{"formula": "Ge3Se5O", "sg": "P1, No. 1", "xc": "OFR2", "energy relative to the composition-weighted average of GeO2 and GeSe2 in their P3121 forms [meV/atom]": 45.04}